Computed values

formula	symmetry	functional	mean interband ε″ (800–2500 nm)
La$_3$Pt$_4$As$_2$	C2/m	r2SCAN meta-GGA	25
Ba$_2$AlGe$_3$	Fmmm	r2SCAN meta-GGA	22
Ru$_4$ZnAl$_5$	P4/mmm	r2SCAN meta-GGA	25
Ta$_2$V$_3$Mn	P6$_3$/mmc	r2SCAN meta-GGA	43
Ag5Au5Zn2	C2/m	r2SCAN meta-GGA	33
MnCoSi2	P4/mmm	r2SCAN meta-GGA	17
Hf5Ge3P	P63/mcm	r2SCAN meta-GGA	28
LaNiSiH	P4/nmm	r2SCAN meta-GGA	14
Nb$_3$PdAu	I4mm	r2SCAN meta-GGA	45
Sr$_2$AuGe$_2$Si	Fmmm	r2SCAN meta-GGA	19
Rh2Pt2Zn	C2/m	r2SCAN meta-GGA	79
Ni$_3$Pt$_4$Al	I4/mmm	r2SCAN meta-GGA	51
Y$_2$RhIrB$_2$N$_2$	P$\bar{4}$m2	r2SCAN meta-GGA	22
HfNbCu	P4/nmm	r2SCAN meta-GGA	28
MgPd2PtB	P4/mmm	r2SCAN meta-GGA	18
TaNb$_2$As	I$\bar{4}$	r2SCAN meta-GGA	53
TiVC	Pnma	r2SCAN meta-GGA	26
LaNiRhB2C	I-4m2	r2SCAN meta-GGA	21
MgZr$_2$Al$_3$	R$\bar{3}$m	r2SCAN meta-GGA	32
NiIr$_3$	C2/m	r2SCAN meta-GGA	96
Pd2CuAu	R3m	r2SCAN meta-GGA	33
TiCrB	C2/m	r2SCAN meta-GGA	33
Y$_3$Al$_4$Si$_6$	P$\bar{3}$m1	r2SCAN meta-GGA	22
Sr$_2$MgZn$_4$Si$_3$	P$\bar{4}$m2	r2SCAN meta-GGA	14
ScCuAl4	Cmcm	r2SCAN meta-GGA	49
LaAgBi$_2$	P4/nmm	r2SCAN+rVV10	13
Ba4NiGa3	Pmm2	r2SCAN meta-GGA	22
ZrSi2	Cmmm	r2SCAN meta-GGA	33
Ir8Cu	I4/mmm	r2SCAN meta-GGA	116
CuAu-I-type platinum manganese	-	r2SCAN meta-GGA	16
CaLaRh$_2$As$_2$	Imm2	r2SCAN meta-GGA	27
CuAu$_3$	I4/mmm	r2SCAN meta-GGA	19